According to TPSS, PtTiSi (#216) (2 GPa) has a computed energy band gap of 0.97 eV.

At the DFT (PBEsol) level, Mg2RaSeS2 (#71) shows a polycrystalline shear wave velocity of 2.477 km s⁻¹ and a Debye temperature (elastic) of 283.2 K.

According to DFT (PBEsol), InBi (P63mc) has a DOS near E_F (about ±0.2 eV) of 0.059 states/eV per atom, a VRH shear modulus G of 14.30 GPa, a polycrystalline Young's modulus (Hill) of 37.86 GPa, a ΔE (vs. P4/nmm phase) of 82.59 meV per atom, a Hill-averaged Poisson ratio of 0.324 and a longitudinal acoustic velocity (polycrystalline average) of 2.783 km s⁻¹.

At the DFT (PBEsol) level, Al4CuPtTi2 (#38) shows a bulk modulus B of 134 GPa.

At the DFT (PBEsol) level, 2-manganese tetraphosphide (#2) (-2% isotropic strain within the (010) plane) (remark: without LO-TO splitting) shows an ω_max(Γ) of 578 cm-1.

According to DFT (PBEsol), SrZnO2 (Cmcm) has a relative permittivity ε_r (electronic contribution, averaged over directions) of 4.301 and a long-wavelength refractive index n_∞ averaged over polarisation directions of 2.074.

At the rSCAN level, HgZn3Te4 (Amm2) shows a computed energy band gap of 0.96 eV.

At the PET-OMAD-S (machine-learned potential) level, ZnSc6GeN8 (#111) (remark: without LO-TO splitting) shows an ω_max(Γ) of 687 cm-1.

According to optB86b-vdW, PdCu5V2 (#21) (remark: not the ground state) has a net spin moment of 0.43 Bohr magnetons per atom.

At the TASK level, BaGa2Se2Te2 (Cccm) shows a CBM effective mass of 0.37 mₑ.

According to r2SCAN meta-GGA, C15 NbCr2 (Fd-3m) (+1.5% biaxial strain in the (001) plane, other dimensions held) has a computed energy band gap of 0.00 eV.

At the SevenNet-0 (machine-learned potential) level, SnHgNa2Se4 (#82) shows a bulk modulus B of 25 GPa.

At the r2SCAN+SOC level, SrAg2Al (R3m) shows a formation energy per atom of -0.19 eV per atom.

At the DFT-LDA level, Al3GaP2Sb2 (#8) shows a CBM effective mass of 0.20 mₑ.

According to DFT (PBEsol), Au2ScMgSi2 (#187) has a volume of 17.2 Å³ per atom.

At the r2SCAN meta-GGA level, Hg3CaF8 (#221) shows a theoretical density of 7.758 g/cc, an average nearest-neighbour interatomic distance of 2.376 angstrom, a length of lattice vector a of 5.539 angstrom, a Ca–neighbour distance averaged over the 8 closest atoms of 2.365 angstrom and a Hg–neighbour distance averaged over the 8 closest atoms of 2.410 angstrom.